Crystal & System & Method & Remark & Result \\
\hline
H-terminated AlN(000-1) & reaction GaCH3(g) + H* → GaH(CH3)* (insertion in a surface bond) at a surface N atom, 3/4 ML H, 1.00 nm² supercell & rev-vdW-DF2//r2SCAN+rVV10 & not checked against measurements & activation barrier (from the adsorbed state) 1.07 eV; transition-state energy (relative to the separated reactants) -0.01 eV; reverse barrier 1.21 eV \\
α-cristobalite SiO2(101) surface with 4.9 single silanol groups/nm² & reaction O-SiH3* + iPrOH → O-SiH2(OiPr)* + H2 (co-reactant's ligand exchange; following O-H* + SiH3(NiPr2) → O-SiH3* + HNiPr2; the grafted Si is bonded to one O of the surface), lateral cell size 1.63 nm² & HSE06-D3(BJ)//r2SCAN+rVV10 & r2SCAN+rVV10 missed its lab check on barriers; a higher saddle may lie on the way & activation barrier (from the adsorbed state) 1.43 eV; transition-state energy (relative to the separated reactants) 0.54 eV; reverse barrier (from the adsorbed products) 1.92 eV \\
bare monoclinic WO3(001) & etch step CF4(g) → CF3 (on 1 O) + F (on 1 W) (CF4 breaking its C-F bond), 1.08 nm² cell & ωB97M-V//r2SCAN+rVV10 & not checked against measurements; a lower path may exist & activation barrier (from the adsorbed state) 2.67 eV; transition-state energy (relative to the separated reactants) 2.30 eV; reverse barrier (from an intermediate) 2.77 eV; overall barrier (largest rise from any state to a later one) 2.67 eV \\
dimerized Ge(100)-(2×1) with one terminal Ge-H bond per dimer atom & etch step (*Ge)2(*GeH)GeH + H2O(g) + H2O(g) → (*Ge)2GeH(OH) + *GeH2 + H2O(g) (H2O breaking the Ge-Ge dimer bond, with a second H2O as the proton's relay), 1.28 nm² slab model & r2SCAN+rVV10 & this method missed its lab check on barriers & activation barrier (from the adsorbed state) 1.22 eV; overall barrier (largest rise from any state to a later one, desorption included) 1.22 eV \\
β-Si3N4(10-10) with 4.5 NH2 and 4.5 NH per nm² & etch step (*N)3Si(NH2) + HF(g) + HF(g) → (*N)3SiF + HF(g) + NH3(g) (HF replacing NH2, with a second HF as the proton's relay), 1.32 nm² cell & RPBE//r2SCAN+rVV10 & r2SCAN+rVV10 missed its lab check on barriers; a higher saddle may lie on the way; the saddle covers only a later part of the step; the saddle covers only part of the step & activation barrier (from the adsorbed state) 1.15 eV; transition-state energy (relative to the separated reactants) -0.12 eV; reverse barrier (from the adsorbed products) 1.28 eV \\
hydroxylated (0001) surface of α-Al2O3 with a bridging OH density of 15.3 nm⁻² & reaction O-H* + Cu(acac)2 → O-Cu(acac)* + Hacac (first ligand exchange), lateral cell area of 1.37 nm² & RPBE//r2SCAN+rVV10 & r2SCAN+rVV10 missed its lab check on barriers; a lower path may exist; the saddle may be that of another motion & activation barrier (from the adsorbed state) 1.59 eV; transition-state energy (relative to the separated reactants) 2.08 eV; reverse barrier (from the adsorbed products) 0.38 eV; overall barrier (largest rise from any state to a later one, desorption included) 2.08 eV \\
a-Si:H with 10 at.% H (H12Si108 model) & reaction Si-Si + CH3OH → Si-OCH3 + H-Si of one molecule with one Si-Si bond, site-averaged over 3 representative bonds & r2SCAN+rVV10 & barely checked against measurements; a learned potential made the glass; probably about 0.2 eV too low, to judge by coupled cluster on molecules; many such bonds gave no path; at some sites the attacked bond doesn't fully break; at some sites a higher saddle may lie on the way & activation barrier (from the molecule's lowest state beside the bond) 2.57 eV \\
clean Si(001)-2×1 & reaction H2O(g) → OH* + H* (dissociative adsorption) at facing atoms of two dimer rows (bare Si and bare Si), 2.36 nm² cell & rev-vdW-DF2//r2SCAN+rVV10 & r2SCAN+rVV10 missed its lab check on barriers; a state with two lone dangling bonds may have a lower, spin-polarized form & activation barrier (from the adsorbed state) 0.68 eV; transition-state energy (relative to the separated reactants) -0.13 eV; reverse barrier 1.91 eV \\
hydroxylated HfO2(-111) of the monoclinic phase, with 2.3 terminal and 2.3 bridging OH groups per nm² & reaction O-H* + O-SiH(NMe2)2* → (O)2SiH(NMe2)* + HNMe2 (later ligand exchange; following O-H* + SiH(NMe2)3 → O-SiH(NMe2)2* + HNMe2; the grafted Si is bonded to one O of the surface), lateral cell size 1.31 nm² & HSE06-D3(BJ)//r2SCAN+rVV10 & r2SCAN+rVV10 missed its lab check on barriers; a higher saddle may lie on the way; other bonds change too & activation barrier 0.96 eV \\
clean GaAs(110) & etch step CH2F2(g) → CH2F (on 1 As) + F (on 1 Ga) (CH2F2 breaking its C-F bond), 1.35 nm² slab model & rev-vdW-DF2//r2SCAN+rVV10 & not checked against measurements & activation barrier (from the adsorbed state) 0.84 eV; transition-state energy (relative to the separated reactants) 0.57 eV; reverse barrier 1.42 eV; overall barrier (largest rise from any state to a later one) 0.84 eV \\
H-precovered GaN(0001), reaction site excepted & reaction H2O(g) + Cl* → OH* + HCl(g) (exchange with a surface group; the molecule's H atom bonds to the surface group's Cl atom, and the rest of the molecule stays on the surface) at a surface Ga atom, 0.75 ML H coverage, H on an adjacent Ga, 1.05 nm² surface cell & r2SCAN+rVV10 & not checked against measurements; no saddle was found & activation barrier (from the adsorbed state) 2.47 eV \\
hydroxylated bixbyite In2O3(111), OH_br density = 3.4 nm⁻² (br = bridging) & reaction O-H* + InMe2(dmp) → O-InMe(dmp)* + CH4 (first ligand exchange; dmp = 3-dimethylaminopropyl), lateral cell area of 1.78 nm² & rev-vdW-DF2//r2SCAN+rVV10 & r2SCAN+rVV10 missed its lab check on barriers; a higher saddle may lie on the way & activation barrier (from the adsorbed state) 0.64 eV; transition-state energy (relative to the separated reactants) -0.56 eV; reverse barrier (from the adsorbed products) 1.18 eV; overall barrier (largest rise from any state to a later one, desorption included) 0.64 eV \\
hydroxylated anatase-phase TiO2 (001), terminal OH site density 4.7 per nm² & reaction OH* + MeSO3H → O3SMe* + H2O (surface group's replacement), lateral cell area of 1.28 nm² & r2SCAN+rVV10 & not checked against measurements; a higher saddle may lie on the way; the saddle covers only a later part of the step & activation barrier (from the start of the path) 0.16 eV; transition-state energy (relative to the separated reactants) -1.26 eV; overall barrier (largest rise from any state to a later one, desorption included) 0.89 eV \\
InAs(111)B-2×2 free of foreign adsorbates & reaction Si2H6(g) → SiH3* + SiH3* (dissociative adsorption) at two atoms of one trimer (bare As and bare As), lateral cell area of 1.92 nm² & r2SCAN+rVV10 & this method missed its lab check on barriers & activation barrier (from the adsorbed state) 1.89 eV; transition-state energy (relative to the separated reactants) 1.49 eV; reverse barrier 2.04 eV; overall barrier (largest rise from any state to a later one) 1.89 eV \\
glassy Hf2Si2O5N2 & reaction Hf-N + HCl → Hf-Cl + H-N of one molecule with one Hf-N bond, at the bond with the lowest-energy activated complex found & PBE0-D3(BJ) on r2SCAN+rVV10 geometries & barely checked against measurements; a learned potential made the glass; probably about 0.2 eV too low, to judge by coupled cluster on molecules; the search is unsure in glasses with a metal; the molecule may have easier ways to react; the attacked bond doesn't fully break & activation barrier (from the molecule's lowest state beside the bond) 0.47 eV \\
fluorinated r-GeO2(110) with 5.6 terminal F and 5.6 μ-F per nm² & etch step *GeF + HF(g) → *GeF-F + H (on 1 O) (HF splitting its H-F bond), 1.07 nm² slab model & HSE06-D3(BJ)//r2SCAN+rVV10 & not checked against measurements; other bonds change too; sensitive to the slab's thickness & activation barrier (from the adsorbed state) 2.37 eV; transition-state energy (relative to the separated reactants) 2.09 eV; reverse barrier 0.83 eV \\